Simulation summary

TlAgTe [P4/nmm] by PET-OMat-S (machine-learned potential) → lowest q = 0 optical phonon frequency ν_opt (minus sign if imaginary) 12.02 cm⁻¹
Sr2Ta2O7 [C2/m] by PET-OMAD-S (machine-learned potential) → lowest q = 0 optical phonon frequency ν_opt (minus sign if imaginary) 76.99 cm⁻¹, average κL at 300 K 3.360 W/m·K, average lattice thermal conductivity of the isotopically pure crystal at 300 K 3.362 W/m·K
NiHfP [P-6m2], (0001) biaxial strain, ε∥ = +2.4%, ε⊥ = 0 by DFT (PBEsol) → lowest q = 0 optical phonon frequency ν_opt (minus sign if imaginary) 126.0 cm⁻¹
CaNb2O6 [C2/m] by BEEF-vdW → lowest q = 0 optical phonon frequency ν_opt (minus sign if imaginary) 135.0 cm⁻¹
CdNi6Ta [P4/mmm], using the TaNi6In cell parameters by DFT (PBEsol) → lowest q = 0 optical phonon frequency ν_opt (minus sign if imaginary) 110.3 cm⁻¹
AlNiAuTi [F-43m] by MACE-MPA-0 (machine-learned potential) → lowest q = 0 optical phonon frequency ν_opt (minus sign if imaginary) 52.43 cm⁻¹
Cs2Al2P2S [C2/m], +2% biaxial strain in the (001) plane, other dimensions held by PET-OMat-S (machine-learned potential) → lowest q = 0 optical phonon frequency ν_opt (minus sign if imaginary) 42.98 cm⁻¹
TaW2MoP4 [P-6m2] by PET-OMat-S (machine-learned potential) → lowest q = 0 optical phonon frequency ν_opt (minus sign if imaginary) 93.02 cm⁻¹
CuTlSe2 [I-42d], on the lattice of CuInSe2 by DFT (PBEsol) → lowest q = 0 optical phonon frequency ν_opt (minus sign if imaginary) 39.86 cm⁻¹
HfLi2P2 [P-3m1] by HSE03 → lowest q = 0 optical phonon frequency ν_opt (minus sign if imaginary) 149.4 cm⁻¹
baddeleyite-type TiO2 [P21/c], +3% biaxial strain in the (001) plane by DFT (PBEsol) → lowest q = 0 optical phonon frequency ν_opt (minus sign if imaginary) 129.0 cm⁻¹
TiMo3S4Te4 [P3m1], -1% uniaxial strain along [11-20] by rVV10 → lowest q = 0 optical phonon frequency ν_opt (minus sign if imaginary) 14.11 cm⁻¹